Simulation summary

## Si dangling bond (backed by two O and one Si) with added CH3 near the interface of SiO2 on Si(110), 1.4 Å into the a-SiO2 from interface 1
HSE06 results
remark: one site in one model; the site was built around H, so may be tight; a lower structure may be missing; not checked against measurements
passivation reaction energy (negative if exothermic) exchanging atoms with graphite and H2 molecules (Fermi level at mid-gap of Si): -2.02 eV
reaction energy for passivation by CH4 with release of 1/2 H2 (E_F at Si mid-gap, negative = exothermic): -0.65 eV